compound, space group, system, functional, remark, result
MgZnO2, R3m, "(11-20) surface, 6.5 Å film", PBE+D3(BJ), -, E_vac − E_CBM 3.6 eV
YCI, C2/m, "neutral Y vacancy, 24-atom cell", optB88-vdW, -, DOS within ~0.4 eV of E_F 0.216 states/eV per atom
trigonal HfZr2S2Se4, "P3m1, #156", "Bi replacing Se (Bi_Se) (site 3 of 4), 1 out of 16", PET-MAD-S 1.6+D3(BJ) (machine-learned potential), -, substitutional energy 3.0 eV
orthorhombic SnSiO4, "Cmmm, #65", "In replacing Si (In_Si), 1 out of 4", DFT-PBEsol, -, lattice parameter a 6.476 Å; lattice parameter b 6.508 Å; c 3.027 Å; average distance from the impurity site to the 6 nearest atoms 2.132 Å; relative change in volume per atom 6.824 %
(100) orthorhombic SnGe surface, "Pmma, #51", "4.3 Å slab, dangling bonds saturated with H", DFT (LDA), -, VBM depth below vacuum 5.0 eV
triclinic Y4Ti3NiO12, "P-1, #2", -, DFT-PBE, not the ground state, theoretical density 5.374 g/cm^3; nearest-neighbor distance averaged over all atoms 2.048 Å; lattice parameter a 5.308 Å; lattice parameter b 5.691 Å; c 7.673 Å; average distance between Ti and its 6 nearest neighbours 2.014 Å
hexagonal NbWS2Se2, "P-6m2, #187", -, r2SCAN+D3(BJ), -, lattice parameter a 3.315 Å; c 12.54 Å
cubic Y3LuNi4Sb4, "P-43m, #215", -, DFT-r2SCAN, -, mean atomic volume 21 Å³/atom